Simulation summary

We ran DD-RSH-CAM with spin-orbit coupling on YSc2N3 (space group P-3m1, no. 164) and found that its calculated smallest vertical gap relative to the band gap E_g, both from DD-RSH-CAM is 0.84 eV.
We ran DD-RSH-CAM with spin-orbit coupling on Mg3Se2S (space group Cc, no. 9) and found that its calculated smallest vertical gap relative to the band gap E_g, both from DD-RSH-CAM is 0.00 eV.
When SnSe5 (space group C2/m, no. 12) is calculated with DD-RSH-CAM with spin-orbit coupling, the calculated smallest vertical gap relative to the band gap E_g, both from DD-RSH-CAM is 0.53 eV.
When ordered Hg0.2Cd0.8Te (space group I-4m2, no. 119) is calculated with DD-RSH-CAM with spin-orbit coupling, the calculated smallest vertical gap relative to the band gap E_g, both from DD-RSH-CAM is 0.00 eV.
When Li6ZnO4 (space group P42/nmc) is calculated with DD-RSH-CAM with spin-orbit coupling, the calculated smallest vertical gap relative to the band gap E_g, both from DD-RSH-CAM is 0.00 eV.
When AgBiCl4 (space group C2/c, no. 15) is calculated with DD-RSH-CAM with spin-orbit coupling, the calculated smallest vertical gap relative to the band gap E_g, both from DD-RSH-CAM is 0.01 eV.
When erbium digermanate (Er2Ge2O7) (space group Fd-3m, no. 227) is calculated with DD-RSH-CAM (remark: 4f levels left out), the calculated smallest vertical gap relative to the band gap E_g, both from DD-RSH-CAM is 0.07 eV.
When Bi2GeO5 (space group Cmc2_1, no. 36) is calculated with DD-RSH-CAM with spin-orbit coupling, the calculated smallest vertical gap relative to the band gap E_g, both from DD-RSH-CAM is 0.08 eV.